Calculated properties

orthorhombic CdZn3Se2Te2 (Pmm2, no. 25), neutral Cd vacancy, 32-atom cell
functional: DFT (LDA)
theoretical widest gap near the Fermi level: 0.377 eV

trigonal MgLaZn (P31m, no. 157), Li at the Zn position (next to 6 La and 3 Mg), 1 in 9
functional: SevenNet-0 (machine-learned potential)
substitution energy: 1.06 eV

monoclinic In3Ga2P2As3 (Cm, no. 8)
functional: MACE-MPA-0 (machine-learned potential)
volume: 25.9 Å³ per atom

trigonal B6PAs3Sb2 (P3m1, no. 156), neutral As vacancy (site 3 of 3), 48-atom cell, from the pure elements
functional: SevenNet-0 (machine-learned potential)
formation energy: 4.04 eV

trigonal Nb3MoCu2Al6 (P3m1, no. 156)
functional: DFT (r2SCAN)
formation energy: -0.43 eV per atom

BaTiO3 (C2221), Li substituting for Ti (site 1 of 2), 1 in 6
functional: DFT (r2SCAN)
substitution energy: 10.05 eV

CsBH4, (001) surface slab, about 14 Å thick (on the ordered crystal's own axes), with Cl for the outermost H
functional: GW (G₀W₀@PBEsol)
theoretical band gap: 4.00 eV

Ga3B4P7 (I-4m2)
functional: DFT (PBEsol)
theoretical widest gap near the Fermi level: 0.260 eV
theoretical gap between filled and empty levels: 0.260 eV

monoclinic Cs2WO2F4 (C2/m, no. 12), S at the O position, 1 in 8
functional: WC
theoretical widest gap near the Fermi level: 1.935 eV
theoretical gap between filled and empty levels: 1.935 eV

In3AlAs4 (Fmm2)
functional: r2SCAN+rVV10
volume: 26.6 Å³ per atom

Cu2In3Ga (P-4m2)
functional: hybrid DFT (HSE06)
density of states within about 0.4 eV of the Fermi level: 0.279 states/eV per atom

monoclinic YWO4 (C2/c, no. 15), (010) slab, 16.4 Å film
functional: hybrid DFT (HSE06)
density of states within about 0.2 eV of the Fermi level: 0.162 states/eV per atom

trigonal TaTi2C3 (P-3m1, no. 164), N at the C position (next to 3 Ta and 3 Ti), 1 in 12
functional: optPBE-vdW
density of states within about 0.4 eV of the Fermi level: 0.276 states/eV per atom

tetragonal Sr2Sb2Te (I4/mmm, no. 139), (100) slab, 6.4 Å film
functional: DFT (r2SCAN)
surface energy: 0.85 J/m²

MgCdZn2S4 (I-42m), Cu substituting for Zn, 1 in 8
functional: HISS
theoretical widest gap near the Fermi level: 2.906 eV
theoretical gap between filled and empty levels: 0.000 eV
net spin moment of the cell: 1 μB
largest spin moment on one atom: 0.343 μB

monoclinic TaCoTe2 (P21/c, no. 14), free-standing 2D crystal, 1 layer
functional: r2SCAN+D3(BJ)
density of states within about 0.2 eV of the Fermi level: 0.427 states/eV per atom

Cu2CdGeTe4 (I-42m), Sn substituting for Cd, 1 in 5
functional: MVS
theoretical widest gap near the Fermi level: 0.659 eV
theoretical gap between filled and empty levels: 0.659 eV

orthorhombic MgZnSe2 (Pmn21, no. 31), (100) slab, 10.2 Å film
functional: DFT (r2SCAN)
ionization energy: 6.20 eV

cubic Rh2CoAl (Fm-3m, no. 225)
functional: DFT (PBEsol)
elastic Debye temperature: 417.8 K

Sc6PAs5 (C2/m), (010) surface, 5.7 Å film
functional: PET-OMat-S (machine-learned potential)
surface energy: 1.35 J/m²

Ga5P2Sb3 (R3m)
functional: DFT (PBEsol)
elastic constant C44: 32.09 GPa
Poisson's ratio (Hill average): 0.249
Vickers hardness (empirical estimate): 5.505 GPa
longitudinal speed of sound in a polycrystal: 4.609 km/s
transverse speed of sound in a polycrystal: 2.663 km/s
elastic Debye temperature: 300.8 K

tetragonal BaFeRhAs2 (I-4m2, no. 119), (100) slab, 6.0 Å film
functional: hybrid DFT (HSE06)
magnetic moment: 0.52 μB per atom

tetragonal La4Sn2O (I4/mmm, no. 139), (100) slab, 7.2 Å film
functional: hybrid DFT (HSE06)
work function: 2.91 eV

monoclinic Pb5SnS2Te4 (Pm, no. 6)
functional: r2SCAN+rVV10
theoretical widest gap near the Fermi level: 0.574 eV
theoretical gap between filled and empty levels: 0.574 eV

rhombohedral BaPt2In (R-3m, no. 166), (11-20) slab, 4.6 Å film
functional: DFT (PBEsol)
surface energy: 0.96 J/m²

monoclinic WMoS2Te2 (P21/m, no. 11)
functional: DFT (LDA)
density of states within about 0.4 eV of the Fermi level: 0.332 states/eV per atom

orthorhombic Ti3HfCN3 (Amm2, no. 38), Zr at the Ti position (next to 1 C and 5 N), 16.7% Zr
functional: DFT (PBEsol)
density of states within about 0.4 eV of the Fermi level: 0.337 states/eV per atom

Ir5Co3 (Cmmm), neutral Co-on-Ir antisite (site 1 of 3), 32-atom cell, Ir-rich
functional: r2SCAN+rVV10
formation energy: -0.03 eV

BaV2F6 (P-31m), (11-20) surface, 8.3 Å film
functional: hybrid DFT (HSE06)
remark: not the ground state
surface energy: 0.63 J/m²

orthorhombic In2Al3P2As3 (Imm2, no. 44)
functional: hybrid DFT (HSE06)
theoretical widest gap near the Fermi level: 1.772 eV
theoretical gap between filled and empty levels: 1.772 eV

monoclinic RbSbO2 (C2/c, no. 15), neutral Sb vacancy, 32-atom cell
functional: DFT (PBEsol)
remark: doubtful
theoretical widest gap near the Fermi level: 1.217 eV

orthorhombic IrPTe (Pbca, no. 61)
functional: rev-vdW-DF2
theoretical smallest direct gap: 1.020 eV